Simulation summary

Cs2Na2SnSi11As10P2 in #6 by HSE06 hybrid DFT → theoretical band gap 1.86 eV
magnesium cadmium sulfide Mg3CdS4 in #65, (021)-oriented surface by r²SCAN+rVV10 → ionization energy 5.55 eV
intermetallic LaNiSn3 in #65, interstitial H atom (H(i)) by r2SCAN meta-GGA → H binding energy (one added atom) -0.12 eV, change in cell volume induced by one extra hydrogen atom 0.2 Å3, difference in total cell magnetic moment (with minus without one interstitial H atom) 0.00 μB
Zr3N2Se2 in #166 by r2SCAN meta-GGA → average volume per atom 17.3 Å³/atom
thallium holmium telluride TlHoTe2 in #166 by HSE06 hybrid DFT (remark: 4f levels left out) → theoretical band gap 0.96 eV
cesium rhodium germanide CsRh4Ge3 in #129 by r²SCAN+rVV10 → mass density 7.56 g/cm^3, E_hull (compound itself excluded from the hull) 60 meV/atom, atomization energy per atom 4.96 eV/atom, DOS at E_F 0.53 per eV per atom
barium bismuth oxide Ba3Bi3O8 in #2 by r²SCAN+U → average volume per atom 17.7 Å³/atom
LiAc3GeTe3 in #214 by HSE06 hybrid DFT → theoretical band gap 0.63 eV
scandium titanium nitride ScTi5N3 in #12 by GGA-PBEsol → average volume per atom 12.8 Å³/atom
chalcostibite CuSbS2 in Pnma, scheme: MBD-FI, parts: layers by HSE06+MBD-FI (on r²SCAN+D4's structures) → exfoliation energy E_exf from HSE06 with the MBD-FI dispersion correction 48.7 meV/Å^2
HoErB8 in Cmmm by r²SCAN+rVV10 → mass density 7.01 g/cm^3, E_hull (compound itself excluded from the hull) 0 meV/atom, DOS at E_F 0.10 per eV per atom
chalcopyrite ZnGeN2 by r2SCAN meta-GGA → modulus of elasticity in shear 103 GPa, elastic modulus 261 GPa
LiGaSiTeSe3 in #1 by derived from HSE06, and from the study of doping limits (r²SCAN+rVV10, against HSE06's band edges) → Fermi energy range ΔE_F between the two doping limits 0.71 eV
PdTi8As4Te8 in #156 by r2SCAN meta-GGA → net magnetization 0.00 μB per atom
monoclinic Ga2Se3 by the study of doping limits (r²SCAN, against HSE06's band edges) → upper limit of the Fermi level under n-type doping, measured down from the CBM 0.01 eV, E_pin(p-type) − E_VBM -0.02 eV
Bi2Si2O7 in P-1, no spin by B3LYP → formation energy per atom -2.21 eV/atom
LaNiO2(O2) in #2 by r²SCAN+U → average volume per atom 12.6 Å³/atom
cesium barium calcium antimonide CsBaCa2Sb2 in #129 by r²SCAN+rVV10 (remark: the magnetic order is undecided) → maximum local magnetic moment 0.21 μB, saturation magnetisation μ_0M_s 0.05 T, absolute DOS spin polarization at E_F 78 %
BiGeBO5 in #144, neutral vacancy on the O sublattice (V(O)), μ_O at the O-rich limit by r2SCAN meta-GGA → ΔE_f 2.88 eV
scandium molybdenum oxide Sc2MoO6 in #13 by r2SCAN meta-GGA → average volume per atom 10.8 Å³/atom
scandium germanide Sc5Ge3 in #193, (10-10)-oriented surface by r2SCAN meta-GGA (remark: on the Sc side of (10−10), next to Sc) → r²SCAN barrier height E_b for dissociative chemisorption of gaseous CH4 0.10 eV, r2SCAN activation energy for dissociation of adsorbed CH4 0.34 eV, transition-state (TS) energy for CH4 splitting at the r2SCAN level 0.10 eV, r2SCAN dissociative adsorption energy of CH4 (adjacent fragments) -1.70 eV
Ca6La5AuGa18O6S36 in P1 by HSE06 hybrid DFT → theoretical band gap 1.78 eV
TlGaF6 in R-3, (2-1-16) surface by band alignment in G0W0 (on r²SCAN's bands) (remark: about 0.7 eV more on a face of like energy) → ionization energy (G0W0) 12.10 eV, electron affinity χ of the lowest-energy surface from G_0W_0 5.58 eV
magnesium platinum vanadium oxide Mg5PtV12O36 in #2, spin polarisation off by r2SCAN meta-GGA → mass density 4.11 g/cm^3, atomization energy per atom 5.74 eV/atom
tantalum nitride Ta8N13 in #25 by r2SCAN meta-GGA → net magnetization 0.00 μB per atom
scandium platinum germanide ScPtGe in #62, (100)-oriented surface by r2SCAN meta-GGA → work function 2.92 eV
titanium vanadium boride TiV2B4 in #71 by GGA-PBEsol → formation energy per atom -0.98 eV/atom
BaSr3In2O6Cl2 in #4 by r2SCAN meta-GGA → theoretical band gap 2.85 eV
lanthanum copper tungsten oxide La4Cu3WO12 in #14 by a learned potential, on a structure that the potential relaxed and DFT didn't → MLIP-relaxed volume (no DFT relaxation) 12.71 Å³/atom, MLFF formation energy E_form of the MLFF-optimised structure without DFT re-optimisation -2.623 eV/atom, MLP-predicted formation energy with respect to competing phases for a structure relaxed by the MLP only, without DFT 31 meV/atom
Gd2YO3ClF2 in #129 by r²SCAN+rVV10 → mass density 6.56 g/cm^3, E_hull (compound itself excluded from the hull) 13 meV/atom, atomization energy per atom 6.68 eV/atom
Ti4Os2O in Fd-3m, (311) surface by r2SCAN meta-GGA → surface formation energy 2.45 J/m^2
intermetallic LiMgPtGa in #164 by r²SCAN+rVV10 → mass density 7.51 g/cm^3, E_hull (compound itself excluded from the hull) 43 meV/atom, atomization energy per atom 3.80 eV/atom, DOS at E_F 0.36 per eV per atom